{"formula": "Y2WO6", "sg": "P4_2/mnm", "case": "Sr_Y center, 1 out of 8", "xc": "DFT (PBEsol)", "calculated largest energy gap near the Fermi level [eV]": 2.716, "calculated energy separation between the highest filled and lowest empty states [eV]": 0.000}
{"formula": "ZnBi2F8", "sg": "C2/m", "case": "Cl_F center (next to 1 Bi and 1 Zn), 1 out of 32", "xc": "SG4", "calculated largest energy gap near the Fermi level [eV]": 4.392, "calculated energy separation between the highest filled and lowest empty states [eV]": 4.392}
{"formula": "MgZnSSe", "sg": "P6_3mc", "case": "Mg_Zn^× center, supercell of 32 atoms", "xc": "DFT (PBEsol)", "calculated largest energy gap near the Fermi level [eV]": 2.016, "calculated energy separation between the highest filled and lowest empty states [eV]": 2.016}
{"formula": "RbZn4P3", "sg": "R-3m", "case": "V_Zn^× center (4-fold site), supercell of 32 atoms", "xc": "HSE06 hybrid DFT", "calculated largest energy gap near the Fermi level [eV]": 1.069, "calculated energy separation between the highest filled and lowest empty states [eV]": 0.000}
{"formula": "In3Ga4P5As2", "sg": "Cm", "xc": "HSE06 hybrid DFT", "calculated largest energy gap near the Fermi level [eV]": 1.086, "calculated energy separation between the highest filled and lowest empty states [eV]": 1.086}
{"formula": "Cd5HgSe6", "sg": "P31m", "case": "Zn_Cd center (site 2 of 2), 1 out of 15", "xc": "HSE12", "calculated largest energy gap near the Fermi level [eV]": 1.757, "calculated energy separation between the highest filled and lowest empty states [eV]": 1.757}
{"formula": "ZrV2O7", "sg": "Pa-3", "experimental value": "optical gap 2.05 eV (ceramic, 298 K, UV-vis absorption)", "xc": "r2SCAN meta-GGA", "calculated largest energy gap near the Fermi level [eV]": 2.938, "calculated energy separation between the highest filled and lowest empty states [eV]": 2.938}
{"formula": "NiCr2TiO6", "sg": "R3", "case": "Ti_Cr^× center (site 1 of 2), supercell of 40 atoms", "xc": "DD-r2SCANH", "calculated largest energy gap near the Fermi level [eV]": 2.304, "calculated energy separation between the highest filled and lowest empty states [eV]": 0.000, "total magnetization of the cell [Bohr magnetons]": 14, "highest spin moment of any atom [Bohr magnetons]": 2.962}
{"formula": "ScInAl6N8", "sg": "P3m1", "case": "V_Al^× center (site 3 of 6), supercell of 48 atoms", "xc": "HSE06 hybrid DFT", "calculated largest energy gap near the Fermi level [eV]": 0.774, "calculated energy separation between the highest filled and lowest empty states [eV]": 0.416, "total magnetization of the cell [Bohr magnetons]": 3, "highest spin moment of any atom [Bohr magnetons]": 0.513}
{"formula": "Co3C2Se2O10", "sg": "C2/m", "xc": "PBEsol0", "calculated largest energy gap near the Fermi level [eV]": 4.180, "calculated energy separation between the highest filled and lowest empty states [eV]": 4.180, "highest spin moment of any atom [Bohr magnetons]": 2.698}
{"formula": "In7GaTe2Se6", "sg": "P3m1", "case": "Ga_Se^× center (site 6 of 6), supercell of 48 atoms", "xc": "HSE06+D3(BJ)", "remark": "doubtful: a hybrid seldom loses a moment, so this one has probably kept a false state from its start", "calculated largest energy gap near the Fermi level [eV]": 0.857, "calculated energy separation between the highest filled and lowest empty states [eV]": 0.000, "total magnetization of the cell [Bohr magnetons]": 0.000, "highest spin moment of any atom [Bohr magnetons]": 0.000}
{"formula": "Cs2AgTlF6", "sg": "Fm-3m", "xc": "mBEEF", "calculated largest energy gap near the Fermi level [eV]": 2.150, "calculated energy separation between the highest filled and lowest empty states [eV]": 1.118}